Calculations on AlWO4 (C2/m, #12) with the RPA on the bulk modulus (on r²SCAN's orbitals) yield a bulk modulus by the RPA of 261 GPa.
With the RPA on the bulk modulus (on r²SCAN's orbitals), we obtain for ZnF2 (Pbcn, #60) a bulk modulus by the RPA of 113.3 GPa. In the lab, ZnF2 (rutile, P42/mnm) shows a bulk modulus of 109.57 GPa (298 K, isothermal, Hill average of single-crystal constants, ultrasonic pulse).
With the RPA on the bulk modulus (on r²SCAN's orbitals), we obtain for ZrNb3C4 (R-3m) a bulk modulus by the RPA of 294 GPa.
Calculations on CuAu-type NaBi with the RPA on the bulk modulus (on PBEsol's orbitals) yield a bulk modulus by the RPA of 34 GPa.
With the RPA on the bulk modulus (on r²SCAN's orbitals), we obtain for ordered ZnTe0.25Se0.75 (I-42m, #121) a bulk modulus by the RPA of 61.3 GPa.
With the RPA on the bulk modulus (on r²SCAN's orbitals), we obtain for VP2 (C2/m) a bulk modulus by the RPA of 154 GPa.
With the RPA on the bulk modulus (on r²SCAN's orbitals), we obtain for LaSnBi (Cmcm, #63) a bulk modulus by the RPA of 59.6 GPa.
With the RPA on the bulk modulus (on r²SCAN's orbitals), we obtain for ordered CuAlSe1.5S0.5 (C2, #5) a bulk modulus by the RPA of 75.3 GPa.